Relaxed structures from a DFT study of Fe on Ga's site at the Ga core of the 90° Shockley partial in GaSb (F-43m)

They can include metastable forms and reference structures, such as a clean host or a free molecule. Learned potentials proposed many of the starting structures, and made any amorphous part.

The defect in the dipole's cell (FeGa287Sb288, charge -1, net moment 4 μB), relaxed in r2SCAN:
576
Lattice="21.2393 -21.3152 0.0118 23.7565 21.3152 -0.032 0 0 17.3492" pbc="T T T"
Sb 22.132 -18.209 0.042
Ga 24.603 -17.302 0.041
Sb 16.973 -14.654 0.028
Sb 24.486 -14.648 0.025
Ga 19.481 -13.761 0.029
Ga 26.947 -13.707 0.018
Sb 11.885 -11.11 0.035
Sb 19.445 -11.098 0.015
Sb 26.911 -11.069 0.002
Ga 14.411 -10.211 0.006
Ga 21.952 -10.21 0.01
Sb 21.984 -7.549 0
Ga 24.489 -6.651 -0.005
Ga 31.902 -6.72 0.004
Ga 9.386 -6.541 0.037
Sb 31.934 -4.083 -0.005
Sb 39.202 -4.073 0
Sb 9.388 -3.845 0.046
Ga 4.191 -3.092 0.049
Sb 41.362 -0.469 0.003
Ga 38.845 0.392 -0.002
Sb 38.346 3.042 0.022
Sb 8.218 3.232 0.017
Ga 25.357 4.016 -0.015
Ga 40.84 3.999 0.015
Sb 17.997 6.615 -0.014
Sb 33.093 6.595 0.023
Sb 25.492 6.676 -0.009
Ga 20.492 7.526 -0.016
Ga 35.629 7.507 0.01
Ga 28.022 7.562 0
Sb 20.552 10.184 -0.006
Sb 28.082 10.233 0.002
Ga 15.611 11.056 0.014
Ga 23.045 11.096 -0.008
Ga 30.607 11.134 0.02
Sb 23.032 13.757 -0.005
Sb 30.621 13.819 0.011
Ga 18.052 14.601 -0.009
Ga 25.529 14.658 -0.001
Sb 25.445 17.318 0.002
Ga 20.407 18.187 0
Ga 34.418 -3.27 0.141
Ga 1.287 0.454 0.077
Ga 33.07 3.9 0.059
Sb 15.587 13.69 0.054
Sb 3.851 -0.434 0.164
Ga 8.908 0.652 0.205
Sb 34.887 -0.708 0.554
Fe 10.933 0.583 1.717
Sb 30.622 -11.065 2.147
Ga 13.187 -6.593 2.127
Sb 13.243 -3.921 2.08
Ga 15.822 -3.083 2.127
Sb 37.524 -0.573 2.069
Sb 31.075 -0.495 2.11
Sb 16.107 -0.432 2.075
Sb 23.699 -0.444 2.135
Ga 18.675 0.428 2.105
Ga 26.256 0.461 2.085
Sb 11.666 3.103 2.118
Sb 19.067 3.072 2.135
Sb 26.615 3.107 2.139
Ga 14.134 4.001 2.127
Ga 21.582 3.987 2.138
Sb 14.288 6.65 2.148
Sb 21.73 6.646 2.15
Ga 9.41 7.629 2.116
Sb 18.392 -18.206 2.203
Ga 20.879 -17.301 2.208
Sb 20.755 -14.648 2.194
Sb 28.182 -14.575 2.183
Ga 15.657 -13.813 2.198
Ga 23.244 -13.757 2.192
Sb 15.654 -11.125 2.184
Sb 23.201 -11.101 2.177
Ga 33.129 -10.271 2.153
Ga 10.624 -10.174 2.204
Ga 18.177 -10.221 2.186
Ga 25.687 -10.195 2.176
Sb 33.121 -7.649 2.154
Sb 10.646 -7.477 2.204
Sb 18.215 -7.548 2.181
Sb 25.712 -7.545 2.164
Ga 20.741 -6.664 2.17
Ga 28.205 -6.663 2.155
Sb 20.859 -4.001 2.167
Sb 28.298 -4.01 2.152
Sb 5.531 -3.931 2.212
Ga 30.795 -3.153 2.169
Ga 38.008 -3.168 2.175
Ga 23.383 -3.095 2.153
Ga 8.061 -2.976 2.247
Ga 42.546 0.458 2.171
Sb 4.599 3.115 2.205
Ga 36.949 3.834 2.189
Ga 29.193 3.964 2.151
Ga 7.012 4.111 2.192
Sb 36.885 6.548 2.173
Sb 29.286 6.641 2.159
Ga 16.78 7.507 2.154
Ga 31.836 7.498 2.204
Ga 24.237 7.56 2.154
Sb 16.83 10.154 2.172
Sb 24.302 10.223 2.161
Sb 31.868 10.196 2.185
Ga 19.307 11.069 2.16
Ga 26.814 11.127 2.165
Sb 19.288 13.723 2.163
Sb 26.816 13.794 2.168
Ga 21.766 14.629 2.162
Ga 29.333 14.711 2.177
Sb 21.669 17.282 2.159
Ga 24.142 18.189 2.164
Sb 23.817 20.849 2.186
Ga 35.593 -6.785 2.255
Sb 35.578 -4.159 2.324
Ga 5.209 0.494 2.288
Sb 34.292 2.988 2.27
Sb 7.879 -0.303 2.527
Ga 33.546 0.415 2.52
Sb 12.377 -0.36 3.839
Ga 29.864 0.44 4.242
Ga 38.797 0.437 4.213
Sb 19.453 -11.108 4.347
Sb 26.904 -11.099 4.346
Ga 14.399 -10.186 4.347
Ga 21.957 -10.217 4.345
Ga 29.385 -10.228 4.324
Sb 21.991 -7.558 4.332
Sb 29.384 -7.6 4.324
Sb 14.421 -7.497 4.325
Ga 31.887 -6.833 4.32
Ga 24.49 -6.653 4.33
Ga 16.958 -6.617 4.343
Sb 31.894 -4.219 4.313
Sb 39.228 -4.054 4.345
Sb 24.604 -3.998 4.317
Sb 17.039 -3.943 4.341
Ga 19.601 -3.092 4.324
Ga 27.108 -3.102 4.315
Ga 12.039 -2.964 4.27
Sb 41.347 -0.468 4.325
Sb 19.853 -0.438 4.325
Sb 27.37 -0.449 4.292
Ga 14.911 0.419 4.276
Ga 22.433 0.452 4.3
Sb 15.362 3.071 4.266
Sb 22.816 3.098 4.302
Sb 30.424 3.058 4.345
Sb 38.34 3.075 4.349
Ga 17.859 3.963 4.302
Ga 25.355 4.001 4.302
Ga 40.849 3.995 4.334
Ga 10.616 4.203 4.266
Sb 18 6.62 4.32
Sb 25.491 6.666 4.315
Sb 10.619 6.807 4.296
Ga 20.493 7.525 4.317
Ga 35.628 7.495 4.345
Ga 13.116 7.591 4.315
Ga 28.021 7.556 4.32
Sb 13.123 10.218 4.324
Sb 20.55 10.18 4.323
Sb 28.08 10.23 4.329
Ga 15.619 11.04 4.347
Ga 23.04 11.092 4.329
Ga 30.606 11.135 4.343
Sb 23.023 13.75 4.331
Sb 30.622 13.823 4.343
Ga 18.061 14.614 4.338
Ga 25.518 14.646 4.332
Sb 25.422 17.304 4.332
Ga 20.437 18.193 4.331
Sb 22.133 -18.211 4.376
Ga 24.602 -17.304 4.389
Sb 16.98 -14.662 4.36
Sb 24.483 -14.653 4.364
Ga 19.487 -13.768 4.36
Ga 26.951 -13.74 4.367
Sb 11.882 -11.119 4.367
Ga 9.388 -6.522 4.381
Sb 9.414 -3.82 4.399
Ga 4.158 -3.108 4.365
Sb 3.835 -0.444 4.375
Ga 1.304 0.456 4.35
Sb 8.176 3.262 4.393
Ga 33.059 3.878 4.445
Sb 33.088 6.579 4.401
Sb 15.61 13.668 4.382
Ga 34.315 -3.285 4.494
Ga 8.795 0.719 4.875
Sb 33.851 -0.69 4.986
Ga 11.066 0.663 5.855
Sb 31.191 -0.649 6.246
Sb 37.737 -0.489 6.434
Sb 11.782 3.181 6.39
Sb 18.376 -18.217 6.541
Ga 20.867 -17.317 6.547
Sb 20.748 -14.66 6.533
Ga 15.708 -13.763 6.526
Ga 23.239 -13.767 6.534
Sb 15.68 -11.093 6.509
Sb 23.195 -11.11 6.517
Sb 30.622 -11.064 6.501
Ga 10.622 -10.184 6.536
Ga 18.198 -10.207 6.51
Ga 25.68 -10.205 6.513
Ga 33.122 -10.247 6.507
Sb 25.703 -7.557 6.501
Sb 33.121 -7.618 6.513
Sb 10.635 -7.49 6.543
Sb 18.233 -7.544 6.491
Ga 20.753 -6.658 6.494
Ga 28.195 -6.688 6.493
Ga 13.168 -6.571 6.504
Sb 5.439 -4.009 6.538
Sb 20.871 -3.999 6.474
Sb 28.265 -4.047 6.488
Sb 13.209 -3.883 6.49
Ga 30.758 -3.245 6.458
Ga 37.989 -3.154 6.504
Ga 7.931 -3.062 6.546
Ga 23.391 -3.094 6.48
Ga 15.79 -3.017 6.529
Sb 23.687 -0.443 6.456
Ga 18.58 0.442 6.512
Ga 26.205 0.481 6.459
Ga 42.591 0.452 6.478
Sb 19.077 3.079 6.472
Sb 26.587 3.122 6.481
Ga 14.266 4.017 6.457
Ga 21.593 3.982 6.471
Ga 29.15 4.001 6.48
Ga 37.049 3.979 6.534
Sb 21.731 6.644 6.484
Sb 36.95 6.647 6.515
Sb 14.317 6.663 6.471
Sb 29.266 6.665 6.498
Ga 16.803 7.529 6.493
Ga 24.239 7.543 6.486
Ga 31.81 7.533 6.534
Ga 9.401 7.623 6.481
Sb 16.842 10.171 6.514
Sb 24.292 10.203 6.495
Sb 31.855 10.215 6.519
Ga 19.324 11.067 6.493
Ga 26.8 11.091 6.5
Sb 19.307 13.713 6.492
Sb 26.779 13.753 6.503
Ga 21.778 14.642 6.503
Ga 29.285 14.647 6.507
Sb 21.686 17.297 6.503
Ga 24.162 18.202 6.509
Sb 23.892 20.869 6.518
Sb 28.173 -14.594 6.554
Ga 35.609 -6.79 6.56
Sb 35.587 -4.16 6.614
Sb 15.958 -0.349 6.617
Ga 4.855 0.451 6.625
Sb 34.524 3.049 6.618
Sb 4.579 3.113 6.557
Ga 7.012 4.086 6.578
Sb 7.319 -0.454 6.723
Ga 35.287 0.477 6.881
Sb 11.046 -0.429 8.297
Ga 30.106 0.449 8.507
Sb 14.449 -7.533 8.644
Sb 17.103 -3.994 8.634
Ga 19.647 -3.109 8.645
Ga 27.117 -3.084 8.647
Ga 11.724 -3.023 8.571
Sb 19.967 -0.459 8.599
Sb 27.512 -0.443 8.562
Ga 38.93 0.42 8.586
Ga 22.484 0.458 8.615
Sb 22.823 3.105 8.645
Sb 30.456 3.09 8.622
Ga 10.672 4.102 8.589
Ga 17.973 4.056 8.648
Sb 10.634 6.729 8.626
Ga 13.122 7.563 8.639
Sb 13.125 10.19 8.648
Sb 22.121 -18.214 8.726
Ga 24.588 -17.306 8.729
Sb 16.979 -14.658 8.7
Sb 24.485 -14.649 8.708
Ga 19.487 -13.765 8.7
Ga 26.947 -13.707 8.708
Sb 11.881 -11.108 8.709
Sb 19.45 -11.103 8.682
Sb 26.918 -11.064 8.686
Ga 14.407 -10.211 8.677
Ga 21.955 -10.21 8.682
Ga 29.404 -10.175 8.665
Sb 21.99 -7.549 8.666
Sb 29.428 -7.536 8.667
Ga 16.984 -6.656 8.659
Ga 31.928 -6.691 8.675
Ga 9.309 -6.63 8.712
Ga 24.491 -6.643 8.665
Sb 39.227 -4.093 8.655
Sb 9.225 -3.966 8.726
Sb 24.609 -3.984 8.65
Sb 31.977 -4.041 8.669
Ga 4.166 -3.108 8.727
Sb 41.432 -0.464 8.667
Sb 38.355 3.049 8.694
Sb 8.261 3.105 8.697
Sb 15.497 3.235 8.65
Ga 33.069 3.9 8.724
Ga 25.353 4.01 8.652
Ga 40.854 3.998 8.687
Sb 33.09 6.596 8.692
Sb 18.054 6.688 8.661
Sb 25.483 6.667 8.662
Ga 28.01 7.543 8.672
Ga 35.625 7.512 8.679
Ga 20.537 7.568 8.659
Sb 20.571 10.215 8.668
Sb 28.058 10.208 8.676
Ga 15.612 11.051 8.684
Ga 23.06 11.107 8.668
Ga 30.579 11.091 8.692
Sb 15.594 13.687 8.723
Sb 23.032 13.761 8.674
Sb 30.56 13.761 8.685
Ga 18.067 14.583 8.657
Ga 25.525 14.652 8.678
Sb 25.428 17.309 8.684
Ga 20.429 18.183 8.673
Ga 34.484 -3.258 8.83
Ga 1.275 0.448 8.779
Sb 3.805 -0.452 8.854
Ga 8.585 0.422 8.854
Ga 14.911 0.673 8.935
Sb 35.01 -0.678 9.316
Ga 12.664 0.674 10.028
Sb 37.626 -0.653 10.62
Sb 13.244 -3.877 10.684
Ga 26.262 0.466 10.743
Sb 11.869 3.161 10.72
Sb 15.657 -11.133 10.848
Sb 30.621 -11.079 10.82
Ga 33.124 -10.276 10.823
Ga 25.683 -10.183 10.848
Sb 33.119 -7.652 10.827
Sb 18.225 -7.561 10.834
Sb 25.713 -7.533 10.835
Ga 20.746 -6.667 10.834
Ga 13.185 -6.566 10.776
Ga 28.206 -6.648 10.829
Sb 20.875 -4.003 10.818
Sb 28.3 -3.995 10.821
Ga 38.018 -3.267 10.844
Ga 15.868 -3.06 10.784
Ga 23.394 -3.09 10.816
Ga 30.801 -3.145 10.839
Sb 31.08 -0.486 10.762
Sb 16.416 -0.442 10.8
Sb 23.713 -0.439 10.78
Ga 18.898 0.445 10.815
Sb 19.129 3.102 10.819
Sb 26.613 3.112 10.811
Ga 7.035 4.045 10.836
Ga 21.624 4.004 10.823
Ga 29.192 3.963 10.825
Ga 14.28 4.149 10.791
Sb 29.285 6.64 10.833
Sb 36.881 6.555 10.841
Sb 21.751 6.66 10.828
Sb 14.345 6.758 10.83
Ga 9.405 7.611 10.782
Ga 16.84 7.565 10.833
Ga 24.251 7.563 10.834
Sb 16.856 10.196 10.85
Sb 24.303 10.222 10.84
Ga 19.332 11.095 10.84
Ga 26.81 11.116 10.845
Sb 19.299 13.741 10.846
Ga 21.776 14.64 10.845
Sb 21.673 17.291 10.846
Sb 18.391 -18.206 10.884
Ga 20.877 -17.303 10.89
Sb 20.752 -14.649 10.871
Sb 28.188 -14.624 10.852
Ga 15.658 -13.819 10.865
Ga 23.241 -13.756 10.869
Sb 23.2 -11.098 10.851
Ga 10.625 -10.171 10.881
Ga 18.18 -10.231 10.85
Sb 10.644 -7.473 10.872
Ga 35.598 -6.815 10.933
Sb 5.481 -3.969 10.901
Ga 7.987 -3.021 10.945
Ga 42.546 0.46 10.871
Sb 34.277 3.004 10.948
Sb 4.599 3.097 10.881
Ga 36.933 3.844 10.85
Ga 31.834 7.501 10.876
Sb 31.867 10.197 10.858
Sb 26.799 13.779 10.851
Ga 29.309 14.681 10.861
Ga 24.147 18.194 10.855
Sb 23.823 20.854 10.904
Sb 35.573 -4.188 11.02
Ga 5.123 0.459 11
Sb 7.71 -0.362 11.206
Ga 33.545 0.43 11.211
Sb 12.71 -0.379 12.526
Ga 12.115 -2.977 12.909
Ga 15.197 0.418 12.95
Ga 29.871 0.435 12.914
Ga 38.66 0.436 12.93
Sb 15.418 3.096 12.934
Ga 10.652 4.13 12.907
Sb 10.643 6.755 12.931
Sb 16.969 -14.666 13.034
Sb 24.481 -14.657 13.038
Ga 19.479 -13.772 13.034
Ga 26.949 -13.744 13.018
Sb 11.884 -11.118 13.04
Sb 19.447 -11.11 13.02
Sb 26.901 -11.101 13.009
Ga 14.403 -10.193 13.005
Ga 21.952 -10.216 13.017
Ga 29.382 -10.23 12.992
Sb 21.988 -7.556 13.003
Sb 29.379 -7.601 12.994
Sb 14.434 -7.507 12.964
Ga 31.883 -6.839 12.995
Ga 16.978 -6.649 12.999
Ga 24.486 -6.647 13.001
Sb 31.883 -4.224 12.985
Sb 39.219 -4.064 13.049
Sb 17.089 -3.984 12.974
Sb 24.602 -3.991 12.988
Ga 19.645 -3.106 12.986
Ga 27.105 -3.093 12.986
Sb 20.014 -0.459 13.017
Sb 41.244 -0.469 12.966
Sb 27.367 -0.44 12.961
Ga 22.544 0.455 12.992
Sb 22.841 3.108 12.993
Sb 30.421 3.058 13.022
Sb 38.316 3.084 13.011
Sb 8.213 3.201 13.039
Ga 17.901 3.984 12.982
Ga 25.373 4.009 12.988
Ga 40.841 3.989 13.008
Sb 18.026 6.638 13
Sb 25.503 6.673 12.998
Ga 20.514 7.538 12.997
Ga 35.626 7.495 13.021
Ga 13.118 7.609 12.993
Ga 28.031 7.563 13
Sb 13.117 10.229 13.003
Sb 20.56 10.192 13.005
Sb 28.09 10.237 13.008
Ga 15.62 11.033 13.028
Ga 23.049 11.1 13.01
Ga 30.616 11.146 13.02
Sb 23.027 13.757 13.016
Sb 30.64 13.836 13.02
Ga 18.058 14.604 13.024
Ga 25.522 14.651 13.019
Sb 25.425 17.308 13.024
Ga 20.419 18.195 13.01
Sb 22.134 -18.212 13.058
Ga 24.604 -17.309 13.056
Ga 9.41 -6.498 13.053
Sb 9.449 -3.785 13.064
Ga 4.162 -3.106 13.068
Sb 3.853 -0.442 13.139
Ga 1.312 0.454 13.083
Ga 33.047 3.896 13.125
Sb 33.083 6.591 13.076
Sb 15.608 13.658 13.068
Ga 34.301 -3.289 13.179
Ga 8.902 0.652 13.465
Sb 33.798 -0.694 13.646
Ga 11.221 0.664 14.426
Sb 31.167 -0.668 14.934
Sb 13.287 -3.929 15.122
Ga 30.739 -3.265 15.135
Sb 11.771 3.206 15.079
Ga 14.253 4.028 15.096
Sb 14.318 6.671 15.142
Ga 9.418 7.604 15.118
Sb 18.364 -18.213 15.216
Ga 20.861 -17.316 15.22
Sb 20.74 -14.659 15.209
Sb 28.179 -14.577 15.201
Ga 15.703 -13.76 15.202
Ga 23.233 -13.768 15.204
Sb 15.677 -11.09 15.18
Sb 23.188 -11.11 15.19
Sb 30.625 -11.08 15.156
Ga 10.63 -10.174 15.213
Ga 18.197 -10.21 15.187
Ga 25.674 -10.209 15.178
Ga 33.118 -10.247 15.187
Sb 25.693 -7.56 15.171
Sb 33.11 -7.623 15.192
Sb 10.66 -7.475 15.212
Sb 18.234 -7.549 15.169
Ga 35.599 -6.798 15.238
Ga 20.754 -6.663 15.172
Ga 28.186 -6.695 15.165
Ga 13.205 -6.604 15.152
Sb 28.246 -4.053 15.16
Sb 5.501 -3.97 15.221
Sb 20.877 -4.005 15.159
Ga 37.956 -3.153 15.197
Ga 15.865 -3.092 15.16
Ga 23.399 -3.096 15.162
Ga 8.014 -3.021 15.246
Sb 37.648 -0.493 15.163
Sb 16.197 -0.443 15.207
Sb 23.721 -0.446 15.172
Ga 18.75 0.435 15.177
Ga 42.497 0.446 15.156
Ga 26.234 0.479 15.157
Sb 4.603 3.116 15.218
Sb 19.084 3.082 15.16
Sb 26.598 3.123 15.167
Ga 21.6 3.99 15.161
Ga 29.157 4.003 15.164
Ga 37.037 3.974 15.217
Ga 7.023 4.111 15.191
Sb 21.739 6.649 15.167
Sb 36.948 6.644 15.189
Sb 29.274 6.669 15.178
Ga 16.805 7.527 15.167
Ga 31.815 7.542 15.218
Ga 24.247 7.553 15.168
Sb 16.842 10.168 15.196
Sb 24.304 10.214 15.175
Sb 31.865 10.226 15.197
Ga 19.322 11.069 15.174
Ga 26.815 11.11 15.178
Sb 19.301 13.716 15.182
Sb 26.808 13.775 15.182
Ga 21.77 14.647 15.18
Ga 29.32 14.681 15.188
Sb 21.674 17.305 15.183
Ga 24.15 18.207 15.189
Sb 23.825 20.868 15.197
Sb 35.562 -4.173 15.297
Ga 5.017 0.469 15.344
Sb 34.507 3.064 15.287
Sb 7.56 -0.387 15.493
Ga 35.175 0.479 15.554
Sb 12.068 -0.296 16.887
Ga 11.971 -2.957 17.247
Ga 30.115 0.446 17.204
Ga 29.4 -10.2 17.327
Sb 29.41 -7.563 17.335
Sb 14.452 -7.536 17.327
Ga 16.988 -6.664 17.344
Sb 17.102 -4.004 17.332
Sb 24.605 -3.991 17.337
Ga 19.646 -3.12 17.332
Ga 27.116 -3.091 17.331
Sb 19.966 -0.469 17.333
Sb 27.525 -0.45 17.26
Ga 14.759 0.472 17.264
Ga 22.486 0.455 17.325
Sb 15.327 3.097 17.305
Sb 22.825 3.103 17.329
Sb 30.46 3.088 17.303
Ga 17.849 3.956 17.323
Ga 10.652 4.16 17.294
Sb 10.637 6.774 17.291
Ga 13.129 7.568 17.318
Sb 13.129 10.193 17.327
